first intermediate in the aqueous cleavage of the Si-O bond of Si(OH)2-O in the ring Si(OH)2O(Si(OH)2O) (a cluster model of strained SiO2) by water (helped by H3PO4), 3 further explicit waters, etchant at 1 mol/L, associative path; at this point: adduct by ωB97M-V/SMD//B3LYP-D4 → Wiberg bond order (WBO) of the silicon–oxygen bond to the leaving group 0.62, intrinsic atomic orbital partial charge on the central silicon atom 1.88 e, q_IAO(leaving O) -1.02 e